First-principles data

HSE gives a Cd-for-In substitution in Pt₇In (Fm3̄m, no. 225) (site fraction 1/8) (remark: doubtful) a substitutional energy of 0.68 eV.
LDA predicts that Al substituting for Si (next to 8 Mo and 2 Si) in tetragonal Mo5Si3 (I4/mcm) (1 in 18) (remark: doubtful: it includes the strain energy of another functional's geometry) has a substitutional energy of 0.47 eV.
PET-OMAD-S (machine-learned potential) predicts that a P-for-Ge substitution in SiGe (Pnnm, no. 58) (site fraction 1/16) has a substitutional energy of 0.20 eV.
HSE predicts that Sn substituting for Zr in Zr2ZnN (R-3m) (1 in 14) has a substitutional energy of 2.11 eV.
r2SCAN+SOC predicts that a Re-for-Ti substitution in Heusler TiCu₂Al (site fraction 1/8) has a substitutional energy of 2.78 eV.
HSE gives Fe substituting for Pd in PdNiGa (P4/nmm) (1 in 8) (remark: doubtful) a substitutional energy of 0.76 eV.
MACE-MPA-0 (machine-learned potential) gives an Ag-for-Pd substitution in PdAl₂ (Fm3̄m, no. 225) (site fraction 1/8) a substitutional energy of 1.71 eV.
HSE predicts that S substituting for Te (site 3 of 3) in Pb5CdSe3Te3 (P3m1) (1 in 12) (remark: doubtful: it includes the strain energy of another functional's geometry) has a substitutional energy of -0.05 eV.
r²SCAN gives In substituting for Zr in a sheet of ZrPtSSe3 (1 in 6) a substitutional energy of 3.68 eV.
LDA predicts that a Sn-for-Sb substitution in Ti₆CSb (R3̄, no. 148) (site fraction 1/4) (remark: doubtful: it includes the strain energy of another functional's geometry) has a substitutional energy of 0.45 eV.
rVV10 gives a vanadium-for-Ta substitution (site 2 of 2) in Ta₂NbWS₈ (P3m1, no. 156) (site fraction 1/6) a substitutional energy of 0.42 eV.
BEEF-vdW predicts that a S-for-Se substitution (3-fold site) in LaZr₄Se₈ (R3̄m, no. 166) (site fraction 1/16) (remark: doubtful: it includes the strain energy of another functional's geometry) has a substitutional energy of -0.42 eV.
r2SCAN-L gives a Se-for-S substitution (site 2 of 6) in MgCd₅S₆ (P3m1, no. 156) (site fraction 1/18) (remark: doubtful: it includes the strain energy of another functional's geometry) a substitutional energy of 0.20 eV.
GGA-PBEsol gives As substituting for Si (site 1 of 2) in Nb2IrPdSi2 (Pmc21) (1 in 8) a substitutional energy of 0.98 eV.
r2SCAN+SOC predicts that Ag substituting for In in Ta3In (Pm-3n) (1 in 8) has a substitutional energy of 0.86 eV.
PET-OMat-S (machine-learned potential) predicts that a Sb-for-Hg substitution in zinc-blende HgTe (site fraction 1/16) has a substitutional energy of 0.82 eV.